Q: What does HSE give for Ag₂AlBa(112̄0) (R3̄m) (thickness t = 11.4 Å)?
A: The electron work function is 3.10 eV.